{"compound": "rhombohedral As₂BaCoO₈", "space_group": "#148", "method": "r2SCAN+U", "magnitude of CQ(Co) [MHz]": 135, "position of the highest-frequency peak in the cobalt NQR spectrum [MHz]": 28.8, "EFG Vzz (As) [×10²¹ V/m²]": -3.77, "EFG asymmetry parameter η at the As site": 0.00, "magnitude of CQ(As) [MHz]": 28.3, "position of the highest-frequency peak in the arsenic NQR spectrum [MHz]": 14.2}
{"compound": "triclinic C₁₆H₃₀N₂NiO₁₀", "space_group": "#2", "method": "r2SCAN+rVV10", "magnitude of CQ(Ni) [MHz]": 21.6, "position of the highest-frequency peak in the nickel NQR spectrum [MHz]": 11.0}
{"compound": "tetragonal GeIr₂Mg", "space_group": "#123", "method": "r²SCAN", "magnitude of CQ(Ge) [MHz]": 8.32, "position of the highest-frequency peak in the germanium NQR spectrum [MHz]": 1.39}
{"compound": "rhombohedral CaO₃Ti", "space_group": "#167", "method": "r²SCAN", "magnitude of CQ(Ti) [MHz]": 5.40, "position of the highest-frequency peak in the titanium NQR spectrum [MHz]": 1.16, "EFG Vzz (O) [×10²¹ V/m²]": -1.48, "EFG asymmetry parameter η at the O site": 0.92, "magnitude of CQ(O) [MHz]": 0.915, "position of the highest-frequency peak in the oxygen NQR spectrum [MHz]": 0.245}